DFT results

HfTi3V6Mo4 (Cm) / HSE06 hybrid DFT / energy of formation: 0.04 eV per atom
Ta4Pt4SiGe3 (Cm) / SOGGA / energy of formation: -0.48 eV per atom
Ni2Fe (I41/amd, tetragonal) / r2SCAN meta-GGA / energy of formation: -0.11 eV per atom
ZrBe2 (P6/mmm, hexagonal) / HSE06 hybrid DFT (remark: doubtful: it includes the strain energy of another functional's geometry) / energy of formation: -0.20 eV per atom
Co2Sr6C6P5N (Pm, monoclinic) / DFT (PBEsol) / energy of formation: -0.26 eV per atom
Pt5PdW2 (C222, orthorhombic) / DFT (PBEsol) / energy of formation: -0.25 eV per atom
In2SnS (I-42d) / r2SCAN meta-GGA / energy of formation: -0.31 eV per atom
In2AuPd8 (C2/m, monoclinic) / PET-MAD-S 1.6 (machine-learned potential) / energy of formation: -0.35 eV per atom
spinel Cr2CuSe4 / PET-OMat-S (machine-learned potential) / energy of formation: -0.48 eV per atom
ScMn4P2 (P42/mnm) / r²SCAN-L (remark: doubtful: it includes the strain energy of another functional's geometry) / energy of formation: -0.66 eV per atom
Ir3Fe13 (P4/mmm, tetragonal) / PET-OMat-S (machine-learned potential) / energy of formation: -0.03 eV per atom
Mg8Rh2Au (C2/m) / DFT-LDA (remark: doubtful: it includes the strain energy of another functional's geometry) / energy of formation: -0.36 eV per atom
Au4KRbCs6P4 (Cm, monoclinic) / LAK (remark: doubtful: it includes the strain energy of another functional's geometry) / energy of formation: -0.62 eV per atom
ScY2N3 (Immm, orthorhombic) / r²SCAN+SOC / energy of formation: -1.99 eV per atom
Sn5MgTe6 (C2/m, monoclinic) / DFT (PBEsol) / energy of formation: -0.37 eV per atom
alpha-HfBaP2O8 / r2SCAN meta-GGA / energy of formation: -3.18 eV per atom